Calculated properties

C6H11I3N2 [P-1, no. 2] / r2SCAN+rVV10 / electron density of states mass 5.0 m_e / effective density of conduction states at 300 K 2.8e+20 per cm³ / distance to the next conduction band 0.00 eV / hole mass 3.7 m_e / hole density of states mass 6.7 m_e / effective density of valence states at 300 K 4.3e+20 per cm³